Simulation summary

When PbN2I2 in C2/m, #12 is calculated with hybrid DFT (HSE06), the theoretical band gap is 3.3 eV.

When Li3(TeO3)(OH) in P21/m, #11 is calculated with r²SCAN+rVV10, the gap slope with pressure is 28.3 meV/GPa, the theoretical gap slope with log volume is -0.86 eV, the theoretical least direct gap slope with log volume is 1.48 eV and the hydrostatic bulk modulus is 30.3 GPa.

When Na2SnSi2O7 in P-1 is calculated with DFT (r2SCAN), the nearest neighbours (Si–O) is 1.59 Å, the nearest neighbours (Sn–O) is 2.02 Å and the nearest neighbours (Na–O) is 2.35 Å.

When bismuth diselenide (BiSe2) in C2/m, #12 is calculated with r²SCAN+rVV10 shifted to the HSE06 gap, the theoretical onset above band gap is 0.32 eV, the onset of direct absorption at 10 per μm is 2.09 eV, the direct absorption at 589 nm is 11 per μm and the efficiency of an ideal solar cell 0.5 μm thick by direct absorption is 22.6 %.